At the r²SCAN+rVV10 level, PtSn2(111) [Fm-3m] deposited on PbTiO3(100) [P4mm], coincidence cell 2 shows a shortest film–substrate distance of 2.25 Å and an interface dipole (ID) of 0.583 eV.
At the r²SCAN+rVV10 level, HoHg(111) [Pm-3m] deposited on SiC(100) [F-43m], coincidence cell 4 shows a shortest film–substrate distance of 2.22 Å.
At the r²SCAN+rVV10 level, V(110) [Im-3m] deposited on HoNiSb(110) [F-43m] shows a shortest film–substrate distance of 2.35 Å and an interface dipole (ID) of 1.40 eV.
According to r²SCAN+rVV10, P63/mmc C(0001) on Pnma YF3(010) has a shortest film–substrate distance of 2.97 Å and an interface dipole (ID) of -0.0392 eV.